## CaVF4 (space group I41md)
r2SCAN+U results
nearest neighbours (V–F): 2.07 Å
nearest neighbours (Ca–F): 2.20 Å

## Ta6PtIn (space group Pm-3, #200)
r²SCAN results
nearest neighbours (Ta–Ta): 2.57 Å
nearest neighbours (Ta–Pt): 2.91 Å
nearest neighbours (Ta–In): 2.93 Å

## YMnIrGe2 (space group I-4m2)
r²SCAN results
nearest neighbours (Ge–Ge): 2.47 Å
nearest neighbours (Ir–Ge): 2.49 Å
nearest neighbours (Mn–Ge): 2.49 Å
nearest neighbours (Y–Ge): 3.10 Å

## NaGaSbH (space group P3m1, #156)
r²SCAN results
nearest neighbours (Ga–H): 1.63 Å
nearest neighbours (Na–H): 2.52 Å
nearest neighbours (Ga–Sb): 2.64 Å

## TlNiPuS3 (space group Cmcm, #63)
r²SCAN results
nearest neighbours (Ni–S): 2.26 Å
nearest neighbours (Pu–S): 2.69 Å
nearest neighbours (Tl–S): 3.29 Å

## Cs3CuBr5 (space group I422, #97)
r2SCAN+U+rVV10 results
nearest neighbours (Cu–Br): 2.38 Å
nearest neighbours (Cs–Br): 3.54 Å

## Mg2Ag2Au3 (space group C2/m, #12)
r²SCAN results
nearest neighbours (Mg–Au): 2.81 Å
nearest neighbours (Ag–Ag): 2.84 Å

## Sr2P2TeO9 (space group P-1)
r²SCAN results
nearest neighbours (P–O): 1.51 Å
nearest neighbours (Te–O): 1.94 Å
nearest neighbours (Sr–O): 2.53 Å

## Ra3TiO5 (space group I4/mcm, #140)
r²SCAN results
nearest neighbours (Ti–O): 1.82 Å
nearest neighbours (Ra–O): 2.74 Å

## Pt2CuZn5 (space group I4/mmm, #139)
r²SCAN results
nearest neighbours (Cu–Zn): 2.61 Å
nearest neighbours (Zn–Zn): 2.61 Å
nearest neighbours (Pt–Zn): 2.63 Å

## Co4RhGa5 (space group P4/mmm, #123)
r²SCAN results
nearest neighbours (Co–Ga): 2.47 Å
nearest neighbours (Rh–Ga): 2.58 Å

## Li5AgSe3 (space group C2/c, #15)
r²SCAN results
nearest neighbours (Li–Se): 2.58 Å
nearest neighbours (Ag–Se): 2.67 Å

## AgCu6VMo5O24 (space group P1, #1)
r²SCAN results
nearest neighbours (V–O): 1.62 Å
nearest neighbours (Mo–O): 1.71 Å
nearest neighbours (Cu–O): 1.89 Å
nearest neighbours (Ag–O): 2.22 Å

## CsNpF8 (space group P4/nmm, #129)
r²SCAN results
nearest neighbours (Np–F): 2.06 Å
nearest neighbours (Cs–F): 3.11 Å

## K2BaSiTe4 (space group I-42m, #121)
r2SCAN+rVV10 results
nearest neighbours (Si–Te): 2.55 Å
nearest neighbours (K–Te): 3.39 Å
nearest neighbours (Ba–Te): 3.40 Å

## Sc3Si2 (space group P4/mbm, #127)
r²SCAN results
nearest neighbours (Si–Si): 2.42 Å
nearest neighbours (Sc–Si): 2.79 Å

## MgPd5Au2 (space group Pbam, #55)
r²SCAN results
nearest neighbours (Mg–Pd): 2.78 Å
nearest neighbours (Pd–Au): 2.79 Å

## Rh2Ga9 (space group Pc, #7)
r²SCAN results
nearest neighbours (Rh–Ga): 2.47 Å

## Rb2Rh2US6 (space group C2/m, #12)
r²SCAN results
nearest neighbours (Rh–S): 2.41 Å
nearest neighbours (U–S): 2.68 Å
nearest neighbours (Rb–S): 3.25 Å

## roubaultite (Cu2U3O8(CO3)2(OH)2·4H2O)
r2SCAN+U+rVV10 results
nearest neighbours (H–O): 0.97 Å
nearest neighbours (C–O): 1.26 Å
nearest neighbours (U–O): 1.80 Å
nearest neighbours (Cu–O): 1.94 Å

## Li3DyEr2Te6 (space group C2/m, #12)
r2SCAN+rVV10 results
nearest neighbours (Li–Te): 3.01 Å
nearest neighbours (Er–Te): 3.04 Å
nearest neighbours (Dy–Te): 3.06 Å

## Pd8CuTe2 (space group Immm, #71)
r²SCAN results
nearest neighbours (Pd–Te): 2.68 Å
nearest neighbours (Pd–Cu): 2.69 Å

## CoNi12Al3 (space group P4/mmm)
r²SCAN results
nearest neighbours (Co–Ni): 2.46 Å
nearest neighbours (Ni–Ni): 2.46 Å
nearest neighbours (Ni–Al): 2.48 Å

## Nb3W4Mo4 (space group C2/m, #12)
r²SCAN results
nearest neighbours (W–Mo): 2.72 Å
nearest neighbours (Nb–Mo): 2.76 Å
nearest neighbours (Nb–Nb): 2.77 Å

## Sc5Ge2Bi (space group I4/mcm)
r²SCAN results
nearest neighbours (Sc–Ge): 2.73 Å
nearest neighbours (Sc–Bi): 3.12 Å

## Nb2Fe3Ir (space group P63/mmc)
r²SCAN results
nearest neighbours (Fe–Fe): 2.37 Å
nearest neighbours (Fe–Ir): 2.52 Å
nearest neighbours (Nb–Fe): 2.85 Å

## SrNiGeN (space group P4/nmm, #129)
r²SCAN results
nearest neighbours (Ge–N): 1.81 Å
nearest neighbours (Ni–Ge): 2.37 Å
nearest neighbours (Sr–N): 2.58 Å

## TlTeS3 (space group C2/m)
r2SCAN+rVV10 results
nearest neighbours (S–S): 2.05 Å
nearest neighbours (Te–S): 2.37 Å
nearest neighbours (Tl–S): 3.15 Å

## CaEuCu2As2 (space group P-3m1)
r²SCAN results
nearest neighbours (Cu–As): 2.41 Å
nearest neighbours (Ca–As): 3.12 Å
nearest neighbours (Eu–Cu): 3.18 Å

## Hf3Pt12Sn (space group P4/mmm)
r²SCAN results
nearest neighbours (Hf–Pt): 2.80 Å
nearest neighbours (Pt–Pt): 2.81 Å
nearest neighbours (Pt–Sn): 2.83 Å

## TmZnAl (space group P63/mmc, #194)
r²SCAN results
nearest neighbours (Zn–Al): 2.54 Å
nearest neighbours (Tm–Zn): 3.09 Å

## As2TeSe2 (space group R-3m, #166)
r2SCAN+rVV10 results
nearest neighbours (As–Se): 2.65 Å
nearest neighbours (As–Te): 2.95 Å